{"formula": "Heusler Co2NbAl", "sg": "Fm-3m", "case": "(100) surface, ending in 2 Co over NbAl and, on the other side, ending in NbAl over 2 Co", "xc": "DFT-r2SCAN", "mean surface energy [J/m²]": 3.01, "mean tensile surface stress averaged over directions [N/m]": 3.2}
{"formula": "Ru2Ge3", "sg": "P-4c2, no. 116", "case": "(100)-oriented surface, Ge-terminated, with 2 Ru beneath and, on the other side, Ge-terminated, with Ge and 2 Ru beneath", "xc": "DFT-r2SCAN", "mean surface energy [J/m²]": 2.04, "mean tensile surface stress averaged over directions [N/m]": 2.4}
{"formula": "Cu2SnO3", "sg": "Imm2, no. 44", "case": "(051)-oriented surface, terminated by O (out of SnO), with Cu beneath and, on the other side, terminated by Sn (out of SnO), with O beneath", "xc": "DFT-r2SCAN", "mean surface energy [J/m²]": 0.50, "mean tensile surface stress averaged over directions [N/m]": 0.4}
{"formula": "PrNi4Cd", "sg": "F-43m, no. 216", "case": "(111)-oriented surface, terminated by half a layer of Cd, with Ni beneath and, on the other side, terminated by half a layer of Cd, with 3 Ni beneath", "xc": "DFT-r2SCAN", "mean surface energy [J/m²]": 1.62, "mean tensile surface stress averaged over directions [N/m]": 1.4}
{"formula": "La2MgPt2Zn3", "sg": "Cm, no. 8", "case": "(100)-oriented surface, La-terminated, with MgZn beneath and, on the other side, La-terminated, with 2 Zn beneath", "xc": "DFT-r2SCAN", "mean surface energy [J/m²]": 1.01, "mean tensile surface stress averaged over directions [N/m]": 0.8}
{"formula": "UNiGa", "sg": "P-62m", "case": "(0001) surface, ending in Ni2Ga3 over U3Ni and, on the other side, ending in U3Ni over Ni2Ga3", "xc": "DFT-r2SCAN", "mean surface energy [J/m²]": 1.77, "mean tensile surface stress averaged over directions [N/m]": 2.3}
{"formula": "SrMgSi2P4", "sg": "I-4, no. 82", "case": "(211)-oriented surface, Mg-terminated, with Sr beneath and, on the other side, P-terminated, with Si beneath", "xc": "DFT-r2SCAN", "mean surface energy [J/m²]": 0.70, "mean tensile surface stress averaged over directions [N/m]": 0.6}
{"formula": "Sm2Co7B3", "sg": "P6/mmm, no. 191", "case": "(0001)-oriented surface, terminated by 3 Co, with Sm beneath and, on the other side, SmCo2-terminated, with 3 Co beneath", "xc": "DFT-r2SCAN", "mean surface energy [J/m²]": 2.00, "mean tensile surface stress averaged over directions [N/m]": 0.0}
{"formula": "BaLa5Te8", "sg": "I-4, no. 82", "case": "(100)-oriented surface, terminated by half a layer of Te, with La beneath and, on the other side, terminated by half a layer of Te, with BaLa beneath", "xc": "r²SCAN+rVV10", "mean surface energy [J/m²]": 0.66, "mean tensile surface stress averaged over directions [N/m]": 0.5}
{"formula": "La5Gd3O12", "sg": "P1", "case": "(010) surface, ending in GdO3 over La and, on the other side, ending in Gd over 2 O", "xc": "DFT-r2SCAN", "mean surface energy [J/m²]": 1.00, "filled surface states above valence top [eV]": 0.29, "empty surface states below conduction bottom [eV]": 0.62, "mean tensile surface stress averaged over directions [N/m]": 0.4}
{"formula": "ErFe4Al8", "sg": "I4/mmm, no. 139", "case": "(101)-oriented surface, ErFe2Al2-terminated, with Al beneath and, on the other side, Al-terminated, with Al and Fe2Al2 beneath", "xc": "DFT-r2SCAN", "mean surface energy [J/m²]": 1.88, "mean tensile surface stress averaged over directions [N/m]": 0.6}
{"formula": "Zr5Sb3", "sg": "Pnma", "case": "(100) surface, ending in 2 Zr over Sb and, on the other side, ending in 2 Sb over Zr", "xc": "DFT-r2SCAN", "mean surface energy [J/m²]": 1.30, "mean tensile surface stress averaged over directions [N/m]": 1.8}
{"formula": "LuNi4Au", "sg": "F-43m, no. 216", "case": "(100)-oriented surface, Au-terminated, with 2 Ni beneath and, on the other side, terminated by 2 Ni, with Lu beneath", "xc": "DFT-r2SCAN", "mean surface energy [J/m²]": 2.11, "mean tensile surface stress averaged over directions [N/m]": 1.4}
{"formula": "tetragonal Nb5Ge3", "case": "(001)-oriented surface, NbGe2-terminated, with 2 Nb beneath and, on the other side, terminated by 2 Nb, with Ge beneath", "xc": "DFT-r2SCAN", "mean surface energy [J/m²]": 2.58, "mean tensile surface stress averaged over directions [N/m]": 1.9}
{"formula": "β-silver aluminum oxide", "case": "(110)-oriented surface, AlO-terminated, with O beneath and, on the other side, Ag-terminated, with Ag and O beneath", "xc": "DFT-r2SCAN", "mean surface energy [J/m²]": 1.14, "filled surface states above valence top [eV]": 0.52, "mean tensile surface stress averaged over directions [N/m]": -0.6}
{"formula": "NdCrOSe2", "sg": "C2/m, no. 12", "case": "(100)-oriented surface, Se-terminated, with O beneath and, on the other side, Se-terminated, with 2 Cr beneath", "xc": "DFT-r2SCAN", "mean surface energy [J/m²]": 1.10, "mean tensile surface stress averaged over directions [N/m]": 0.9}
{"formula": "Ba4CaMg", "sg": "P4/mmm, no. 123", "case": "(101)-oriented surface, CaMg-terminated, with Ba beneath and, on the other side, Ba-terminated, with Ba and Ba beneath", "xc": "DFT-r2SCAN", "mean surface energy [J/m²]": 0.39, "mean tensile surface stress averaged over directions [N/m]": 0.2}
{"formula": "Ca4Pt3Au", "sg": "P4/mmm, no. 123", "case": "(101)-oriented surface, PtAu-terminated, with 2 Ca beneath and, on the other side, terminated by 2 Ca, with 2 Pt beneath", "xc": "DFT-r2SCAN", "mean surface energy [J/m²]": 0.99, "mean tensile surface stress averaged over directions [N/m]": 1.4}
{"formula": "SrAl4", "sg": "I4/mmm", "case": "(001) surface, ending in Sr over Al and, on the other side, ending in Al over 2 Al", "xc": "DFT-r2SCAN", "mean surface energy [J/m²]": 1.12, "mean tensile surface stress averaged over directions [N/m]": 0.6}
{"formula": "VPt", "sg": "P4/mmm, no. 123", "case": "(001)-oriented surface, Pt-terminated, with V beneath and, on the other side, V-terminated, with Pt beneath", "xc": "DFT-r2SCAN", "mean surface energy [J/m²]": 2.71, "mean tensile surface stress averaged over directions [N/m]": 0.1}
{"formula": "Er5NiPb3", "sg": "P63/mcm, no. 193", "case": "(0001)-oriented surface, Er2Ni-terminated, with Er3Pb3 beneath and, on the other side, Er3Pb3-terminated, with Er2Ni beneath", "xc": "DFT-r2SCAN", "mean surface energy [J/m²]": 1.13, "mean tensile surface stress averaged over directions [N/m]": 0.3}
{"formula": "Ca5MgZn2", "sg": "I4/mcm, no. 140", "case": "(110)-oriented surface, Ca4Zn2-terminated, with Zn beneath and, on the other side, Zn-terminated, with 2 Ca beneath", "xc": "DFT-r2SCAN", "mean surface energy [J/m²]": 0.68, "mean tensile surface stress averaged over directions [N/m]": 0.2}
{"formula": "Sn5Se4", "sg": "P21/c, no. 14", "case": "(10-1)-oriented surface, Se-terminated, with Sn, Sn and Sn beneath and, on the other side, Se-terminated, with Sn and Sn beneath", "xc": "r²SCAN+rVV10", "mean surface energy [J/m²]": 0.42, "mean tensile surface stress averaged over directions [N/m]": 0.4}
{"formula": "Ba2SrSnO", "sg": "Imma", "case": "(011) surface, ending in Sr over O and, on the other side, ending in Sn over 2 Ba", "xc": "r²SCAN+rVV10", "mean surface energy [J/m²]": 0.90, "mean tensile surface stress averaged over directions [N/m]": 0.4}
{"formula": "Ru2FeSn", "sg": "Fm-3m, no. 225", "case": "(100)-oriented surface, terminated by 2 Ru, with FeSn beneath and, on the other side, FeSn-terminated, with 2 Ru beneath", "xc": "DFT-r2SCAN", "mean surface energy [J/m²]": 2.58, "mean tensile surface stress averaged over directions [N/m]": 2.4}
{"formula": "MgHf2Zn3", "sg": "P4/mmm", "case": "(001) surface, ending in Mg over Zn and, on the other side, ending in Zn over Hf, Zn and Hf", "xc": "DFT-r2SCAN", "mean surface energy [J/m²]": 0.98, "mean tensile surface stress averaged over directions [N/m]": -0.1}
{"formula": "cubic perovskite SrNbO3", "case": "(110)-oriented surface, SrNbO-terminated, with 2 O beneath and, on the other side, terminated by 2 O, with SrNbO beneath", "xc": "DFT-r2SCAN", "mean surface energy [J/m²]": 1.73, "mean tensile surface stress averaged over directions [N/m]": 1.4}
{"formula": "FePt4", "sg": "I4/m, no. 87", "case": "(110)-oriented surface, Fe-terminated, with Pt beneath and, on the other side, Pt-terminated, with Pt and Pt beneath", "xc": "DFT-r2SCAN", "mean surface energy [J/m²]": 2.08, "mean tensile surface stress averaged over directions [N/m]": 2.7}
{"formula": "CH3NH3AsO2·H2O", "sg": "P21", "case": "(101) surface, ending in half a plane of H over 2 H, N (out of HN) and C and, on the other side, ending in H (out of HN) over O, half a plane of H, 2 H, O, 2 H, HN and C", "xc": "r²SCAN+rVV10", "mean surface energy [J/m²]": 0.24, "filled surface states above valence top [eV]": 0.10, "mean tensile surface stress averaged over directions [N/m]": 0.1}
{"formula": "TaTeO5", "sg": "P1, no. 1", "case": "(112)-oriented surface, O-terminated, with O and 2 O beneath and, on the other side, O-terminated, with O and Te beneath", "xc": "DFT-r2SCAN", "mean surface energy [J/m²]": 0.57, "mean tensile surface stress averaged over directions [N/m]": 0.6}
{"formula": "Sr3Ta4O12", "sg": "Im-3, no. 204", "case": "(100)-oriented surface, terminated by 2 O, with Ta4O4 beneath and, on the other side, Sr3O4-terminated, with 2 O beneath", "xc": "DFT-r2SCAN", "mean surface energy [J/m²]": 1.25, "mean tensile surface stress averaged over directions [N/m]": 1.8}
{"formula": "Cd2GeSiAs4", "sg": "I-4, no. 82", "case": "(001)-oriented surface, terminated by half a layer of As, with CdSi beneath and, on the other side, terminated by half a layer of As, with CdGe beneath", "xc": "r²SCAN+rVV10", "mean surface energy [J/m²]": 0.92, "mean tensile surface stress averaged over directions [N/m]": 1.2}